Computed values

Q: What does PBE give for Ag7Mg (P-6m2) (on the lattice of Li7Mg)?
A: The density of electronic states g(E) within roughly 0.2 eV on either side of the Fermi level is 0.339 states/eV per atom.

Task: estimate the PBE result for Ta3VO10 (Pmm2, No. 25).
Answer: calculated minimum direct band gap 1.549 eV

Q: What does PBEsol+U give for a sheet of MnCl2?
A: The EA is 3.29 eV.

Q: What does HSE03 give for an atomically thin sheet of PbHgSe2 (+0.75% equibiaxial in-plane strain) (remark: doubtful)?
A: The EA is 5.57 eV.

Q: What does revTPSS give for HfMoP2 (Imm2, No. 44) (uniaxial strain ∥ [100]: -3.6%) (remark: doubtful: it includes the strain energy of another functional's geometry)?
A: The E(ε) − E(0) is 10.77 meV/atom.

Q: What does PET-OMat-S (machine-learned potential) give for ordered Na0.25Cs0.75Br0.25I0.25Cl0.5 (P4/mmm, No. 123)?
A: The enthalpy of formation is -1.80 eV/atom.

Q: What does PBE give for Mg2GeSiO6 (Cc)?
A: The enthalpy of formation is -2.47 eV/atom.

Q: What does optB86b-vdW give for SiSn (Pmma) (-2.4% biaxial strain in the (001) plane) (remark: without LO-TO splitting)?
A: The highest phonon wavenumber at q = 0 (without LO–TO splitting) is 424 cm-1.